DFT results

optB88-vdW//rev-vdW-DF2 run on CCN* → C2* + N* on Al/Ir-terminated IrAl(110) (remark: the same calculation in rev-vdW-DF2 missed its lab check) finished: ETS − EIS, with the adsorbed reactant as initial state = 2.07 eV
rev-vdW-DF2 run on reaction HBr* → Br* + H* on Si-terminated C54-TiSi2(111) precovered with 8.8 Br per nm², A = 1.36 nm² (remark: this method missed its lab check on clean surfaces' barriers; the surface itself rearranges; an adsorbed state may be short-lived; the layer has a lower arrangement that the search missed; the layer rearranges into a higher form than its reference, and a lower one may exist; the search may have missed a lower arrangement of the layer; may include a further rebuilding of the surface; the layer is metastable) finished: ETS − EIS, with the adsorbed reactant as initial state = 0.88 eV